Calculated properties

Within DFT (PBEsol), Pd₇PbAs₂ (I4/mmm) is found to have a lowest zone-center optical phonon frequency (negative if imaginary) of 61.92 1/cm, a reflectance at 589 nm of 58.43 %, a real refractive index (589 nm) of 2.510, an extinction coefficient at 589 nm of 3.440, a real refractive index (193 nm) of 1.612 and an extinction coefficient at 193 nm of 1.626.
Within DFT (r2SCAN), Al₆VCrMn₈ (I4/mmm) (remark: doubtful) is found to have a lowest zone-center optical phonon frequency (negative if imaginary) of 93.58 1/cm.
GdAgOSe (P4/nmm) was studied in SevenNet-0 (machine-learned potential), where its lowest zone-center optical phonon frequency (negative if imaginary) equals 36.49 1/cm.
Within SevenNet-0+D3(BJ) (machine-learned potential), Ba5Bi2OS (P4/mmm) is found to have a lowest zone-center optical phonon frequency (negative if imaginary) of -127.8 1/cm.
PbFCl-type CaFCl ((001) biaxial strain, ε = +1.2%) was studied in DFT (PBEsol), where its lowest zone-center optical phonon frequency (negative if imaginary) equals 130.7 1/cm.
C2H4O2SSe (Pc) was studied in r2SCAN+D3(BJ), where its lowest zone-center optical phonon frequency (negative if imaginary) equals 36.21 1/cm.
TiWCo9Cu (R3m) was studied in DFT (PBEsol), where its lowest zone-center optical phonon frequency (negative if imaginary) equals 110.7 1/cm.
KVN₂ (Fd3̄m) was studied in DFT (r2SCAN), where its lowest zone-center optical phonon frequency (negative if imaginary) equals -158.4 1/cm.
Within SevenNet-0 (machine-learned potential), Sr₈Ir₄CoCu₃ (R3m) is found to have a lowest zone-center optical phonon frequency (negative if imaginary) of 48.52 1/cm.
Within DFT (PBEsol), K₂LiAgBr₂Cl₂ (Pmm2) is found to have a lowest zone-center optical phonon frequency (negative if imaginary) of 30.42 1/cm, a strong-absorption onset (α = 10 μm⁻¹) of 4.056 eV, a reflectance at 589 nm of 9.714 %, a real refractive index (589 nm) of 1.906, an extinction coefficient at 589 nm of 0.000 and a real refractive index (193 nm) of 2.258.
Within SOGGA, Cs₄MgCdPb₂ (C2/m) is found to have a lowest zone-center optical phonon frequency (negative if imaginary) of 31.73 1/cm.
Ag8Cu (P-3m1) was studied in SevenNet-l3i5 (machine-learned potential), where its lowest zone-center optical phonon frequency (negative if imaginary) equals 22.12 1/cm.